[HSE06 on r²SCAN+rVV10 geometries] unsupported (001) nanosheet comprising 6 cationic layers of t-Hf0.5Zr0.5O2 (P42/nmc), indexed on a 3.6 × 3.6 × 5.2 Å cell, Hf and Zr in alternate planes, with 1 × (3 O replaced by 2 N) on each face per 26 Å² cell (remark: not checked against measurements; the film left that phase as it relaxed, and what it became depends on the search; the k-mesh can miss a band edge): ionisation energy (mean of both faces) = 7.59 eV, electron affinity (mean of both faces) = 3.27 eV, calculated band gap (counting any surface states) = 4.32 eV
[r²SCAN+rVV10] unsupported (100) nanosheet comprising 7 cationic layers of t-HfO2 (P42/nmc), hkl relative to a 3.6 Å × 3.6 Å × 5.2 Å cell, unpassivated (remark: the same calculation in HSE06 missed its lab check; the k-mesh can miss a band edge): ionisation energy (from the bulk band edge, mean of both faces) = 6.19 eV
[HSE06 on r²SCAN+rVV10 geometries] a free-standing (111) film of 2 cation layers cut from monoclinic (P21/c) ZrO2, with 4 H2O taken up on each face per 49 Å² cell (remark: this method missed its lab check; sensitive to the arrangement of H; the k-mesh can miss a band edge): ionisation energy (from the bulk band edge, mean of both faces) = 7.17 eV